Calculated properties

Within r²SCAN, NaCu4S4 (space group P-3m1) is found to have a r2SCAN resistivity of a square wire of width 8 nm at room temperature of 32.6 μΩ cm.
Ag<sub>3</sub>TaTe<sub>4</sub> (space group P-43m) was studied in r2SCAN+rVV10, where its frequency of the lowest-lying optic mode at the zone centre equals 34 cm⁻¹, its wavenumber of the highest vibrational mode at the Brillouin zone center with TO–LO splitting equals 201 cm⁻¹ and its dielectric factor 1/ε∞ − 1/ε0 in the Fröhlich coupling equals 0.0102.
The (107) surface plane of MoSi2-type Hf<sub>2</sub>Cu (space group I4/mmm) was studied in r²SCAN, where its electron work function equals 3.89 eV.
The (12-30) surface plane of Dy<sub>2</sub>Mn<sub>12</sub>P<sub>7</sub> (space group P-6) was studied in r²SCAN, where its surface energy equals 1.62 J m-2.
AlSiCN (space group Pmn21) (temperature: 300) was studied in Boltzmann equation in r2SCAN, where its directionally averaged lattice thermal conductivity κ<sub>L</sub> at room temperature from the r2SCAN phonon BTE equals 255.34 W m⁻¹ K⁻¹, its κ<sub>lat</sub> along the lowest-conductivity axis (T = 300 K, BTE, r²SCAN) equals 234.43 W m⁻¹ K⁻¹, its highest-to-lowest directional ratio of lattice thermal conductivity κ<sub>l</sub> at room temperature obtained by solving the BTE with r2SCAN force constants equals 1.25, its mean relative phonon linewidth at room temperature (BTE, r2SCAN) equals 0.18 % and its proportion of κ<sub>L</sub> due to wave-like phonon tunnelling at room temperature (Boltzmann equation, r2SCAN) equals 0.04 %.
The (0001) surface plane of PuNi3-type YNi<sub>3</sub> was studied in r²SCAN, where its surface energy equals 1.65 J m-2.
Sr<sub>4</sub>ZrO<sub>6</sub> (space group R-3c) was studied in r²SCAN, where its atomic volume equals 15.8 A^3/atom.
Within r²SCAN, Tb3Sb5O12 (space group I-43m) is found to have a rigidity modulus of 47 GPa and a Young's modulus of elasticity of 116 GPa.